Calculated properties

Calculations on Ta2MnCo5B2 [No. 127] with r²SCAN yield a volume of 10.9 Å³/atom. Calculations on Mg2MoO5 [No. 2] with r2SCAN+U yield a volume of 10.7 Å³/atom. Calculations on AlSiAsTe [F-43m] with HSE yield a volume of 47.7 Å³/atom. With r²SCAN, we obtain for TcMn4OsZn2C [No. 47] a volume of 12.9 Å³/atom. With r2SCAN+rVV10, we obtain for ZnPtS2 [P2/m] a volume of 19.5 Å³/atom. Calculations on InMoO3 [Pc] with r²SCAN yield a volume of 13.9 Å³/atom. Calculations on CdFeO3 [Pnma] with r²SCAN yield a volume of 10.4 Å³/atom. With r²SCAN, we obtain for In3WO6 [Pm] a volume of 16.1 Å³/atom. With r²SCAN, we obtain for Cr2HfGeSe6 [No. 43] a volume of 22.8 Å³/atom. With r2SCAN+rVV10, we obtain for InCr2BS6 [Pnma] a volume of 17.8 Å³/atom. With r2SCAN+rVV10, we obtain for NiSnSb2S6 [No. 14] a volume of 21.5 Å³/atom. Calculations on Ge2WO5 [P1] with r²SCAN yield a volume of 14.9 Å³/atom.